## CaZnNI (Pbca)
r2SCAN+rVV10 results
net magnetic moment: 0.00 μB per atom

## hexagonal AcIn₃ (P6₃/mmc)
r2SCAN+rVV10 results
net magnetic moment: 0.00 μB per atom

## PbFe2O4 (P21)
r2SCAN+U results
net magnetic moment: 0.00 μB per atom

## Sr2VO4 (Pna21)
r2SCAN+U results
net magnetic moment: 0.00 μB per atom

## IrTa3O9 (P63)
r2SCANh results
net magnetic moment: 0.00 μB per atom

## triclinic Sr₄Bi₃PaO₁₂ (P1̄)
HSE06 hybrid DFT results
net magnetic moment: 0.00 μB per atom

## Ca4Ta3NbN8 (P2/m)
r2SCAN meta-GGA results
net magnetic moment: 0.00 μB per atom

## tetragonal MnOsAl₃ (P4/mmm)
r2SCAN meta-GGA results
net magnetic moment: 0.58 μB per atom

## KYMg4Se4S2 (P-3m1)
r2SCAN meta-GGA results
net magnetic moment: 0.00 μB per atom

## rutile germania (P4₂/mnm)
HSE06 hybrid DFT results
net magnetic moment: 0.00 μB per atom

## rhombohedral CoAl(BO₃)₂ (R32)
r2SCAN meta-GGA results
net magnetic moment: 0.00 μB per atom

## Ca3Al2Sb4 (Pnnm)
r2SCAN meta-GGA results
net magnetic moment: 0.00 μB per atom

## Sc4Se3S (Cmmm)
r2SCAN+rVV10 results
net magnetic moment: 0.00 μB per atom

## trigonal CuBe₄O₄F (P3̄m1)
r2SCAN+U results
net magnetic moment: 0.00 μB per atom

## orthorhombic FePt₂SbO₈ (Imm2)
r2SCAN+U results
net magnetic moment: 0.00 μB per atom

## Dy2Ge6Se9 (P-31m)
r2SCAN+rVV10 results
remark: 4f moments left out
net magnetic moment: 0.00 μB per atom